{"formula": "Fe8Cu", "sg": "I4/mmm", "xc": "r²SCAN", "volume [Å³ per atom]": 12}
{"formula": "SrAgSBr", "sg": "R-3m", "xc": "r2SCAN+rVV10 shifted to the HSE06 gap", "refractive index at 589 nm (across c)": 2.22, "refractive index at 589 nm (along c)": 2.18}
{"formula": "Ba2SrWO6", "sg": "C2/m", "xc": "r²SCAN", "mean Bader charge (Ba) [e]": 1.60, "mean Bader charge (Sr) [e]": 1.59, "mean Bader charge (W) [e]": 3.14, "mean Bader charge (O) [e]": -1.32}
{"formula": "FeBi2", "sg": "I4/mcm", "xc": "r²SCAN", "elastic constant (C11) [GPa]": 91.4, "elastic constant (C12) [GPa]": 48.2, "elastic constant (C13) [GPa]": 53.4, "elastic constant (C33) [GPa]": 113, "elastic constant (C44) [GPa]": 15.3, "elastic constant (C66) [GPa]": 19.8}
{"formula": "Sr3CuNb2O9", "sg": "C2/m", "xc": "r2SCAN+U", "formation energy [eV per atom]": -3.0}
{"formula": "Co", "sg": "Fm-3m", "xc": "r²SCAN", "states at the Fermi level per eV per atom of its element (Co 3d)": 0.53}
{"formula": "MnBr2·4H2O", "sg": "P21/c", "xc": "r2SCAN+U+rVV10 shifted to the HSE06 gap", "onset of direct absorption at 1 per μm [eV]": 5.57, "calculated onset above band gap [eV]": 0.61, "onset of direct absorption at 10 per μm [eV]": 6.31, "direct absorption at 589 nm [per μm]": 0.00, "efficiency of an ideal solar cell 0.5 μm thick by direct absorption [%]": 0.0}
{"formula": "CsY2Ag3S5", "sg": "Cmcm", "xc": "r2SCAN + spin-orbit coupling", "valence spin splitting [meV]": 0.00, "valence spin splitting coefficient α [eV Å]": 0.00, "conduction spin splitting [meV]": 0.00, "conduction spin splitting coefficient α [eV Å]": 0.00}
{"formula": "KAgYBr6", "sg": "C2", "xc": "r2SCAN+rVV10", "field gradient Vzz (K) [×10²¹ V/m²]": -0.49, "field gradient's asymmetry (K)": 0.27, "quadrupole coupling size (K) [MHz]": 0.708, "highest NQR line (K) [MHz]": 0.358, "field gradient Vzz (Ag) [×10²¹ V/m²]": -7.09, "field gradient's asymmetry (Ag)": 0.00}
{"formula": "Gd3CmZr4O14", "sg": "R-3m", "xc": "r²SCAN", "electron density of states mass [m_e]": 0.52, "effective density of conduction states at 300 K [per cm³]": 9.3e+18, "distance to the next conduction band of its spin [eV]": 0.79, "distance to the conduction bottom of the other spin [eV]": 0.04, "hole mass [m_e]": 8.3, "hole density of states mass [m_e]": 10}
{"formula": "TaGa3", "sg": "Imm2", "xc": "r²SCAN", "states at the Fermi level per eV per atom of its element (Ta 5d)": 0.80, "states at the Fermi level per eV per atom of its element (Ga 4s)": 0.060, "states at the Fermi level per eV per atom of its element (Ga 4p)": 0.18}
{"formula": "Rb3LaO3", "sg": "Imma", "xc": "r²SCAN", "electron mass (along c) [m_e]": 0.48, "electron mass (along b) [m_e]": 0.54, "electron mass (along a) [m_e]": 0.56}
{"formula": "NaTeI4", "sg": "I-4m2", "xc": "r2SCAN+rVV10", "magnetic moment [μB per atom]": 0.0}
{"formula": "La2AlSn8", "sg": "P4/mmm", "xc": "r²SCAN", "width of hyperbolic range [eV]": 0.00, "mean interband ε2 from 800 to 2500 nm": 57}
{"formula": "Hg3AsS4Br", "sg": "P63mc", "xc": "r²SCAN", "band centre from the valence band top (filled shells, S 3p) [eV]": -2.44, "electrons per atom (filled shells, Br 4p)": 5.7, "band centre from the valence band top (filled shells, Br 4p) [eV]": -1.53}
{"formula": "Au7InAl2", "sg": "I4/mmm", "xc": "r²SCAN", "nearest neighbours (Au–Al) [Å]": 2.59, "nearest neighbours (Au–Au) [Å]": 2.89, "nearest neighbours (Au–In) [Å]": 2.94}
{"formula": "Ca2CuAg", "sg": "Amm2", "xc": "r²SCAN", "states at the Fermi level per eV per atom of its element (Ca 3d)": 0.53, "states at the Fermi level per eV per atom of its element (Cu 3d)": 0.055, "states at the Fermi level per eV per atom of its element (Ag 4d)": 0.031}
{"formula": "C6H7ClN2O2", "sg": "P-1", "xc": "HSE06", "calculated least direct gap [eV]": 4.12, "calculated band gap with spin-orbit coupling [eV]": 4.01}
{"formula": "Y3CBi", "sg": "Pm-3m", "xc": "r²SCAN", "calculated band gap with spin-orbit coupling [eV]": 0.00}
{"formula": "Ca2NiSi", "sg": "R3m", "xc": "r2SCAN+rVV10", "states at the Fermi level [per eV per atom]": 0.64}
{"formula": "Sr2NiSbO6", "sg": "I4/m", "xc": "HSE06", "calculated least direct gap [eV]": 1.98, "calculated band gap with spin-orbit coupling [eV]": 1.29}
{"formula": "BaMg2Sn2", "sg": "P4/nmm", "xc": "r²SCAN", "mean Bader charge (Ba) [e]": 1.23, "mean Bader charge (Mg) [e]": 1.44, "mean Bader charge (Sn) [e]": -2.06}
{"formula": "KCrZrS4", "sg": "Pm", "xc": "r2SCAN shifted to the HSE06 gap", "refractive index at 589 nm (nearly perpendicular to the ab plane)": 2.41, "refractive index at 589 nm (at 3° from a)": 3.07, "refractive index at 589 nm (along b)": 3.42}
{"formula": "BiHfSbO6", "sg": "P-31c", "xc": "r2SCAN shifted to the HSE06 gap", "refractive index at 589 nm (across c)": 2.19, "refractive index at 589 nm (along c)": 2.14}